Computed values

- the product complex of the gas-phase ligand exchange TaF5 + Al(CH3)3 → Ta(CH3)F4 + Al(CH3)2F, singlet: r2SCAN-D4//ωB97X-D3(BJ) (remark: not checked against measurements) H − H(separated reactants) at 298 K -138.6 kJ/mol
- amorphous In-Ga-Zn oxide (In:Ga:Zn = 10:1:1), In atom (bonded to 6 O; 3.66 Å from the defect) at an O vacancy holding one H (charge -1; as H on metal; the missing O was bonded to 4 In; nearest metals In at 2.2 Å, In at 2.2 Å, In at 2.2 Å, In at 2.3 Å and In at 3.6 Å): HSE06 on r2SCAN geometries (remark: such values missed their lab check, which had only other elements; a learned potential made the glass; it may ionize in a larger cell; metals trap two of the electrons, and in HSE06 such forms are almost never as stable as charge +1) ¹¹⁵In C_Q 163 MHz